Calculated properties

Formula, Space group, Case, Functional, Result
ordered CdS0.5Te0.5, No. 156, -, DFT-PBEsol, cell length a 4.352 angstrom; c lattice constant 7.147 angstrom; mass per unit volume 5.446 g cm⁻³; mean NN distance 2.600 angstrom; average distance from S to its 4 nearest neighbors 2.582 angstrom
ordered W0.5Mo0.5S2, No. 6, -, PBE+D3(BJ), cell length a 5.467 angstrom; lattice constant b 3.156 angstrom; c lattice constant 6.289 angstrom
ordered Mg0.5Cd0.5Se0.75Te0.25, No. 156, -, DFT-PBE, cell length a 4.405 angstrom; c lattice constant 14.31 angstrom
La2Y2Lu2O9, No. 156, "N replacing O (next to 3 La and 1 Lu), 1 in 27", DFT-PBE, cell length a 3.746 angstrom; c lattice constant 17.89 angstrom; average distance from the impurity site to the 4 nearest atoms 2.298 angstrom; relative change in mean atomic volume 0.184 %